{"compound": "Pd6Au5In", "space_group": "Immm", "system": "(001) surface, 12.5 Å film", "method": "PBEsol", "workfunction [eV]": 5.29}